Computed values

| compound | symmetry | system | functional | HSE06 full width at half maximum of the defect luminescence band at room temperature [eV] | HSE06 Huang–Rhys factor S |
|---|---|---|---|---|---|
| wurtzite ZnO | P63mc | Co on Zn's site | the study of a defect in HSE06 (in r²SCAN's lattice, along one configuration coordinate) | 0.66 | 12.5 |